Computed values

Li2Cd3Te4 (P-43m) was studied in r2SCAN+rVV10, where its net magnetic moment μ equals 0.00 μ_B/atom. WO3 (tungstic oxide) (P63) (temperature: 300) was studied in r2SCAN+U, where its phonon thermal conductivity κph in the direction where it is highest, from the Boltzmann equation with r2SCAN+U at room temperature equals 8.14 W/(m K), its directionally averaged isotopically pure lattice thermal conductivity κ_lat at room temperature from the Boltzmann transport equation with r²SCAN+U equals 6.30 W/(m K), its relative weight of four-phonon processes in the scattering of heat-conducting phonons at room temperature (r2SCAN+U Boltzmann transport) equals 6.3 %, its mean free path at which the normalized cumulative κph reaches 0.5 at room temperature in r²SCAN+U BTE calculations equals 16.1 nm, its κL along a at room temperature (BTE, r2SCAN+U) equals 5.30 W/(m K) and its b-axis lattice thermal conductivity κl at room temperature from Boltzmann transport theory at the r²SCAN+U level equals 5.30 W/(m K).